Calculated properties

[PBEsol on HSE06 geometries] monoclinic gallium oxide, Be substituting for Ga paired with a H interstitial defect, +1 charge state, spin-1/2, at the Ga site with 4 O neighbors at an average distance of 1.84 Å, near-C1 symmetry: total spin-up minus spin-down population of the Be atoms = 0.00 electrons, total spin-up minus spin-down population of the Ga atoms = -0.02 electrons, total spin-up minus spin-down population of the H atoms = 0.00 electrons, total spin-up minus spin-down population of the O atoms = 1.02 electrons